PbVGe2 [P3m1], at the lattice parameters of PbSiGe2 by DFT-PBE → density of states within about 0.4 eV of the Fermi level 0.726 states/eV per atom, spin polarisation near the Fermi level 7.25 %, largest spin moment on one atom 0.691 μB
GeSSe, sheet by DFT (LDA) (remark: doubtful) → work function 6.07 eV